Compound & Symmetry & Case & Theory & Remark & Result \\
\hline
6R-tantalum diselenide & R3m, no. 160 & $\mathrm{Cd_{Ta}}$ center (site 1 of 2), 1/8 substitution & r2SCAN+rVV10 & - & lattice parameter a 3.526 Å; average of the 6 shortest interatomic distances from the doping site 2.691 Å; change in average atomic volume 3.347 % \\
Ba$_{3}$Pt$_{7}$Sn$_{2}$ & C2/m, no. 12 & $\mathrm{V_{Sn}}^{0}$ center, 36-atom cell, μ$_{i}$ = μ$_{i}$(pure element) & HSE06 & doubtful: it includes the strain energy of another functional's geometry & ΔE$_{f}$ 1.30 eV \\
Cs$_{2}$CdGeTe$_{4}$(100) surface & I-42m, no. 121 & 13.5 Å slab & HSE06 & - & calculated electronic band gap 1.89 eV \\
Ru$_{2}$GeSi(110) surface & Fm-3m, no. 225 & 8.4 Å slab & r2SCAN+SOC & - & E$_{vac}$ − E$_{F}$ 4.83 eV \\
Fe$_{3}$Co$_{3}$Pt$_{2}$Ni$_{2}$(110) surface & P4mm, no. 99 & 3.9 Å slab & PBEsol & - & γ$_{surf}$ 2.43 J/m^2 \\
ZrTiGe$_{2}$Te$_{2}$ & P4mm, no. 99 & - & PBEsol & - & lattice parameter a 3.788 Å; unit-cell parameter c 8.338 Å \\
Sn$_{2}$Si$_{5}$C$_{6}$Ge & R3m, no. 160 & $\mathrm{B_{C}}$ center (site 6 of 6), doped with 16.7% boron & r2SCAN & - & electronic density of states near the Fermi level (within about 0.4 eV) 0.111 states/eV per atom \\
half-Heusler TiPtGe & F-43m & Be substituting for Pt, 1 in 8 & r2SCAN & - & lattice parameter a 5.913 Å; average of the 8 shortest interatomic distances from the doping site 2.472 Å; change in average atomic volume -1.705 % \\
Sn6GeSi5 & Pm & Al substituting for Si (site 3 of 5), 1 in 10 & MACE-MPA-0 (machine-learned potential) & - & energy of substitution 0.03 eV \\
Sc$_{3}$Te$_{4}$ & Pbam, no. 55 & $\mathrm{S_{Te}}$ center (4-fold site), 1/16 substitution & r2SCAN & - & electronic density of states near the Fermi level (within about 0.4 eV) 0.387 states/eV per atom \\
Hf$_{6}$PdGa$_{2}$ & P-62m, no. 189 & - & r2SCAN+SOC & doubtful: it includes the strain energy of another functional's geometry & E$_{f}$ -0.45 eV per atom \\
Ti$_{4}$NbAl$_{11}$ & P4mm, no. 99 & - & r2SCAN & - & lattice parameter a 3.908 Å; unit-cell parameter c 16.49 Å \\
Mn2Ge & P63/mmc & (10-10) surface, 7.1 Å film & PBEsol & - & electronic density of states near the Fermi level (within about 0.2 eV) 0.910 states/eV per atom; spin polarization near the Fermi level -16.03 %; maximum local spin moment 3.555 μB \\
Ag2Cu2TiS4 & I-42m & Hf substituting for Ti, 1 in 4 & r2SCAN+D3(BJ) & - & energy of substitution 0.08 eV \\
HfZrNb2S8 & C2/m & neutral Nb-on-S antisite (site 4 of 4), 24-atom cell, from the pure elements & r2SCAN+D3(BJ) & - & ΔE$_{f}$ 3.20 eV \\
In3Al2As3Sb2 & Imm2 & - & PBEsol & - & E$_{f}$ -0.17 eV per atom \\